1. In<sub>5</sub>GaSe<sub>3</sub>S<sub>3</sub> (P3m1, no. 156): HSE06+D3(BJ) lowest Γ-point phonon frequency excluding acoustic modes (imaginary reported as negative) 18.93 cm-1